Computed values

[r²SCAN on r²SCAN+rVV10 geometries] methyl-terminated OSG (SiCOH) with Me/Si = 1.0 (Si₂₂C₂₂O₃₃H₆₆ cell), one Xe atom, at one cell's lowest site, centred 1.97 Å from the nearest atom of the undisturbed glass, closest contact Xe to H 3.03 Å (remark: not checked against measurements; the glass is a bond-switching model): solution energy (relative to the free gas, negative if bound) = 0.07 eV
[HSE06 on r²SCAN geometries] extra Ru atom in amorphous sp²-bonded BN, charge 0, mean over cells' lowest sites (remark: not checked against measurements; the glass is a bond-switching model; the glass settled further in some cells): solution energy relative to an isolated Ru atom = -3.40 eV
[r²SCAN+rVV10] phosphosilicate glass (PSG) with P:Si = 1:8 (Si₃₂P₄O₇₄ model), one Ne atom, at one cell's lowest site, centred 2.95 Å from the nearest atom of the undisturbed glass, closest contact Ne to O 2.96 Å (remark: not checked against measurements; the glass is a bond-switching model): solution energy (relative to the free gas, negative if bound) = -0.16 eV, ZPE term in the dissolution energy = 0.01 eV
[r²SCAN] ZrN (zirconium nitride) (space group Fm-3m, No. 225), Tiᵢ defect (remark: not checked against measurements): impurity formation energy of Ti with μ_Ti = E_bulk(Ti) = 8.25 eV
[r²SCAN] RhAl (rhodium aluminide) (space group Pm-3m, No. 221), B trapped at a vacancy of Rh, B next to 8 Al and 6 Rh, including the vacancy's formation, B taken from B2H6 with release of H2, removed Rh referred to the pure element (remark: not checked against measurements): solution energy without ZPE correction = 4.71 eV, solution energy E_sol including zero-point energy = 4.31 eV
[PBEsol on rescaled r²SCAN geometries] Cu (copper) (space group Fm-3m, No. 225), F trapped at a vacancy, F next to 12 Cu, including the vacancy's formation, F taken from HF with release of H2 (remark: not checked against measurements): solution energy without ZPE correction = 2.44 eV
[r²SCAN+rVV10] SiO₂ glass with six Si atoms per OH group (represented by Si₃₆O₇₅H₆), one He atom, at one cell's lowest site, centred 3.2 Å from the nearest atom of the undisturbed glass, closest contacts He to O 3.20 Å and He to O 3.35 Å (remark: not checked against measurements; the glass is a bond-switching model): solution energy (relative to the free gas, negative if bound) = -0.04 eV, ZPE term in the dissolution energy = 0.01 eV
[rev-vdW-DF2 on r²SCAN+rVV10 geometries] a-SiC:H with 42 at.% H (modeled as Si₄₀C₄₄H₆₀), one CH4 molecule, at one cell's lowest site, centred 2.2 Å from the nearest atom of the undisturbed glass, closest contact H to H 1.89 Å (remark: not checked against measurements; the glass is a bond-switching model): solution energy (relative to the free gas, negative if bound) = 0.15 eV
[PBEsol on r²SCAN geometries] Ge interstitial in a-TiN, relaxed from the largest voids, mean over sites (remark: not checked against measurements; a learned potential made the glass; the glass settled further at some sites): E_sol vs. bulk Ge = 0.93 eV
[PBEsol on r²SCAN geometries] added ruthenium atom in amorphous silicon oxycarbide with 9% C and no H, charge +3, Fermi level at mid-gap, mean over cells' lowest sites (remark: not checked against measurements; the glass is a bond-switching model): E_sol vs. bulk Ru = 8.89 eV, solution energy relative to an isolated Ru atom = 1.13 eV
[rev-vdW-DF2 on r²SCAN+rVV10 geometries] SiCO glass without hydrogen (carbon content 9 at.%, represented by Si₄₂C₁₀O₆₄), one N2 molecule, at one cell's lowest site, centred 3.24 Å from the nearest atom of the undisturbed glass, closest contact N to O 3.20 Å (remark: not checked against measurements; the glass is a bond-switching model; for the intact gas, which may also react with the glass): solution energy (relative to the free gas, negative if bound) = -0.29 eV
[r²SCAN+rVV10] OSG (SiCOH) with two methyl groups per three Si atoms (modeled as Si₂₇C₁₈O₄₅H₅₄), one He atom, at one cell's lowest site, centred 3 Å from the nearest atom of the undisturbed glass, closest contact He to H 3.01 Å (remark: not checked against measurements; the glass is a bond-switching model): solution energy (relative to the free gas, negative if bound) = -0.04 eV, ZPE term in the dissolution energy = 0.01 eV
[PBEsol on rescaled r²SCAN geometries] TiAl₃ (titanium trialuminide) (space group I4/mmm, No. 139), Fᵢ defect, most stable site, F next to 2 Al and 1 Ti, F taken from F2 gas (remark: not checked against measurements): solution energy without ZPE correction = -1.30 eV, energy of solution corrected for zero-point vibrations using r2SCAN frequencies = -1.26 eV
[DD-PBE0 on r²SCAN geometries] an extra Ru atom in amorphous Hf2Si2O5N2, charge +3, Fermi level at mid-gap, mean over cells' lowest sites (remark: not checked against measurements; a learned potential made the glass): solution energy relative to an isolated Ru atom = -1.99 eV
[PBEsol on r²SCAN geometries] Ir interstitial in a-Ti₄₇N₃₃O₂₀, relaxed from the largest voids, mean over sites (remark: not checked against measurements; a learned potential made the glass): E_sol vs. bulk Ir = 1.17 eV
[PBEsol on r²SCAN geometries] WN (tungsten mononitride) (space group Pm-3m, No. 221), Ti_W defect (remark: not checked against measurements): E_sol(Ti), μ_Ti = E_bulk(Ti), μ_W = E_bulk(W) = -1.34 eV